Computed values

* rhombohedral Ga2Co15Ce2 (R-3m, rhombohedral): GGA-PBEsol log10(T_K in K) 4.0, Ce 4f⁰ weight in the Kondo model 45 %, 4f hybridization strength averaged over the 3 eV below the Fermi level 239 meV
* orthorhombic Ce3Si2B12 (Cmmm, orthorhombic): GGA-PBEsol log10(T_K in K) 2.4, Ce 4f⁰ weight in the Kondo model 4 %, 4f hybridization strength averaged over the 3 eV below the Fermi level 97 meV
* orthorhombic Ni2Co2CeSi (Cmmm, orthorhombic): GGA-PBEsol log10(T_K in K) 4.0, Ce 4f⁰ weight in the Kondo model 48 %, 4f hybridization strength averaged over the 3 eV below the Fermi level 288 meV
* CeNi2As2 (I4/mmm): GGA-PBEsol log10(T_K in K) 2.4, Ce 4f⁰ weight in the Kondo model 6 %, 4f hybridization strength averaged over the 3 eV below the Fermi level 93 meV
* trigonal Al2CeSi2 (P-3m1, trigonal): GGA-PBEsol log10(T_K in K) 0.5, Ce 4f⁰ weight in the Kondo model 1 %, 4f hybridization strength averaged over the 3 eV below the Fermi level 87 meV